First-principles data

Compound; Space group; Functional; Remark; E_f [eV/atom]; experimental value
Ni2ZnGe; Fm-3m; r²SCAN; -; -0.22; -
PbTi2SnSe6; P4/mmm; GGA-PBE; -; -0.54; -
TaWMo; Amm2; GGA-PBEsol; -; -0.12; -
CaBi2V2O9; Aea2; PBE+U; -; -2.31; -
ordered Sr0.5Ca0.5HfO3; P4/mmm; MACE-MPA-0 (machine-learned potential); -; -3.46; -
Si5C4Ge; Cm; PET-OMAD-S (machine-learned potential); -; -0.02; -
VWSi4; C2/m; GGA-PBEsol; -; -0.50; -
ordered In0.5Ga0.25Al0.25N; Cm; r²SCAN; doubtful: it includes the strain energy of another functional's geometry; -0.53; -
TaSbSe5; I4mm; GGA-PBE; -; 0.01; -
Hf2Pb3C3Sn2; R3m; GGA-PBEsol; doubtful: it includes the strain energy of another functional's geometry; 1.02; -
TiZr5N6; P-6m2; PET-OMAD-S (machine-learned potential); -; -1.90; -
Pb2HfSnO6; P4mm; r²SCAN; -; -2.23; -
Ni3Pb2S2; R-3m; LDA; -; -0.44; -
copper(II) sulphide; Pmmn; PBE+D3(BJ); -; -0.01; CuS (P63/mmc): formation enthalpy -53.1 kJ/mol (298 K)
HfNb; C2/m; GGA-PBEsol; -; 0.19; -
In2GaAlO6; Cm; LDA; doubtful: it includes the strain energy of another functional's geometry; -2.21; -
ordered Hf0.5Zr0.5N; C2; GGA-PBE; doubtful: it includes the strain energy of another functional's geometry; -1.85; -
indium monoarsenide; Cmcm; SCAN; doubtful: it includes the strain energy of another functional's geometry; -0.09; InAs (F-43m): formation enthalpy -58.6 kJ/mol (298 K)
In2CrO5; Cmcm; PBE+U; -; -1.92; -
MoRuGe2; P2_1; LDA; -; -0.19; -
NbPtS4; P2/m; SevenNet-l3i5 (machine-learned potential); doubtful: it includes the strain energy of another functional's geometry; -0.61; -
SrCdF4; P4/mmm; GGA-PBEsol; -; -3.04; -
NaAuSe; Cmme; SevenNet-l3i5 (machine-learned potential); -; -0.51; -
AgCuSn2; Pnnm; MACE-MPA-0 (machine-learned potential); -; 0.04; -